Crystal & Symmetry & System & Method & Result \\
\hline
V$_4$Cr$_2$Mn$_3$ (0001) & P$\bar{3}$m1, no. 164 & film thickness 14.9 Å & r²SCAN & mean NN distance 2.370 Å; film thickness (nucleus to nucleus) 13.54 Å; closest atom–atom distance 2.184 Å \\
Ba2NiN2 & I4/mmm & - & SevenNet-0 (machine-learned potential) & average volume per atom 22.1 Å³/atom \\